DFT results

Crystal  Symmetry  Method  Remark  Formation energy per atom [eV atom⁻¹]
BaScO6I  P312  HSE06  doubtful: it includes the strain energy of another functional's geometry  -2.04
Al3Cu3SeS5  P31m  PET-OMat-S (machine-learned potential)  -  -0.67
Ag2MnI6  Fm-3m  SevenNet-l3i5 (machine-learned potential)  -  -0.08
Zr4NiIrGe2Si2  Cm  HSE06  -  -1.03
NaLi2Rh3O6  R-3  optB88-vdW  doubtful: it includes the strain energy of another functional's geometry  -1.37
GdInCl6  C2/c  r²SCAN+D3(BJ)  doubtful: it includes the strain energy of another functional's geometry  -2.01
SrNiSn3  I4mm  PET-OMat-S (machine-learned potential)  -  -0.44
IrPtNi2Al4  I4mm  TM  doubtful: it includes the strain energy of another functional's geometry  -0.76
BaSrGa2F10  Imm2  PET-MAD-S 1.6+D3(BJ) (machine-learned potential)  -  -3.39
Pb4SnSe3Te2  R3m  mBEEF  doubtful: it includes the strain energy of another functional's geometry  -0.43
MgHgZn8Se6Te4  C2  PBEsol  -  -0.55
Zn3InAlTe6  R3  HSE06  -  -0.56